{"formula": "bismuth telluride", "case": "2D sheet, +2% biaxial strain in its plane", "xc": "PBE+D3(BJ)", "remark": "without LO-TO splitting", "top zone-centre optical mode [cm^-1]": 145}